1. Ni2Al3 (P-3m1, No. 164), yttrium diffusing by the vacancy mechanism, Ni-substitutional, in a pair with V_Ni, rich limits at Δμ_i = 0 or zero vacancy formation energy, whichever is reached first, without other compounds: RPBE on r2SCAN geometries (remark: the same calculation in r2SCAN missed its lab check; diffusion in real samples may be far faster) activation energy of diffusion with equilibrium vacancies, Ni-rich 3.34 eV, activation energy of diffusion with equilibrium vacancies, Al-rich 1.86 eV
2. RuSi (Pm-3m, No. 221), lanthanum diffusing by the vacancy mechanism, Si-substitutional, in a pair with V_Si, rich limits at Δμ_i = 0 or zero vacancy formation energy, whichever is reached first, without other compounds: RPBE on r2SCAN geometries (remark: the same calculation in r2SCAN missed its lab check; diffusion in real samples may be far faster) activation energy of diffusion with equilibrium vacancies, Ru-rich 1.29 eV, activation energy of diffusion with equilibrium vacancies, Si-rich 1.76 eV